First-principles data

Calculations on BaRhF6 (space group R-3m) with SOGGA yield a net magnetic moment of 0.12 μB/atom.
With HSE06, we obtain for MnTiVSe4 (space group Cm, No. 8) (spins up-down-up-down) a net magnetic moment of 0.00 μB/atom.
With r2SCAN, we obtain for VCo4Ga3 (space group Cmcm, No. 63) (at 5 GPa) a net magnetic moment of 0.26 μB/atom.
With HSE06, we obtain for Pu2InGe (space group P4/mmm, No. 123) (remark: not the ground state; doubtful: it relaxed to a cell whose proportions differ from the given one's by over 8%) a net magnetic moment of 0.00 μB/atom.
Calculations on AlVO3 (space group C2/m, No. 12) (spins parallel) with vdW-DF2 yield a net magnetic moment of 0.40 μB/atom.
Calculations on Mg2Co2Ge (space group P4/mbm, No. 127) with PBEsol+SOC (remark: doubtful) yield a net magnetic moment of 0.04 μB/atom.
With AM05, we obtain for PbMnWO6 (space group P312, No. 149) (spins parallel) a net magnetic moment of 0.33 μB/atom.
With LDA, we obtain for ScFe2Ga4 (space group I4/mmm, No. 139) (at 8 GPa) a net magnetic moment of 0.45 μB/atom.
Calculations on CoNi3 (space group P-6m2, No. 187) (+1.5% biaxial strain in the (0001) plane) with PBEsol yield a net magnetic moment of 0.88 μB/atom. Experimentally, unstrained CoNi3 (Fm-3m) has a saturation moment per atom of 0.9 μB (extrapolated to 0 K and infinite field, magnetic induction).
With HISS, we obtain for CoCu2In4 (space group R-3m, No. 166) a net magnetic moment of 0.21 μB/atom.
With r²SCAN+rVV10, we obtain for Mn2Mg5Ga (space group Pbam, No. 55) a net magnetic moment of 0.93 μB/atom.
With TM, we obtain for Lu2Co2O3Se2 (space group I4/mmm) (remark: not the ground state) a net magnetic moment of 0.54 μB/atom.
Calculations on Mn2In3 (space group P4/m, No. 83) with PBEsol (remark: not the ground state) yield a net magnetic moment of 1.21 μB/atom.
With PBEsol, we obtain for VIrCoGa (space group F-43m, No. 216) a net magnetic moment of 0.50 μB/atom.
Calculations on manganese ditelluride (space group R-3m, No. 166) (-2.4% biaxial strain in the (0001) plane) with r²SCAN+rVV10 yield a net magnetic moment of 1.05 μB/atom.
With r2SCAN, we obtain for Fe5Pt6Pd (space group Cmmm, No. 65) (spins ferromagnetic) a net magnetic moment of 1.53 μB/atom.